Task: estimate the r2SCAN meta-GGA result for an O atom (bonded to 1 In and 2 Zn; 2.83 Å from the defect) at interstitial H (charge -1; as a hydroxyl; nearest metals Ga at 2.4 Å, Zn at 2.6 Å, In at 2.8 Å, Zn at 3.3 Å and Zn at 3.4 Å) in underdense amorphous InGaZnO4 of density 4.75 g/cm³ (remark: not checked against measurements; a learned potential made the glass; metals trap two of the electrons, and in HSE06 such forms are almost never as stable as charge +1; includes a lasting rearrangement of the glass; without the cell's charged background, about 0.2 eV higher per unit of positive charge; with the core hole its sign may differ).
Answer: ΔE_B(O 1s, initial state) with respect to the pristine-film O average -0.52 eV and initial-state oxygen 1s core-electron binding energy minus that of the same atom without the defect -0.21 eV

Task: estimate the r2SCAN meta-GGA result for an O atom (bonded to 1 In and 3 Zn; 3.76 Å from the defect) at an O vacancy holding two H (charge 0; as two H on metals; the missing O was bonded to 2 In and 1 Ga; nearest metals Ga at 1.8 Å, In at 2.1 Å, In at 2.4 Å, Ga at 3.4 Å and Zn at 3.5 Å) in amorphous In-Ga-Zn oxide (In:Ga:Zn = 3:1:2) (remark: not checked against measurements; a learned potential made the glass; with the core hole its sign may differ).
Answer: ΔE_B(O 1s, initial state) with respect to the pristine-film O average 0.14 eV and initial-state oxygen 1s core-electron binding energy minus that of the same atom without the defect -0.01 eV